SnGeSb2Te5 (Cm), (010) slab, 12.4 Å thick; LDA; theoretical smallest valence-to-conduction band gap at the same k-point: 0.599 eV